Calculations on the band of the O-H stretch of OH bonded to Hf (the 3rd highest in wavenumber of 3 such; one mode per cell) at the reacting site before the step Hf-O-H* + ZnEt2 → Hf-O-ZnEt* + C2H6 (earlier: HfCl4 binds at O-H and loses Cl as HCl, then H2O replaces the grafted group's Cl with OH, releasing HCl (three times)) on α-cristobalite SiO2(101) with 4.9 single silanols per nm² (1.6 nm² cell) with r2SCAN+rVV10 yield a bond length averaged over the stretching bonds of 0.962 Å and a bond-projected interatomic force constant in Cartesian coordinates of 49.6 eV/Å².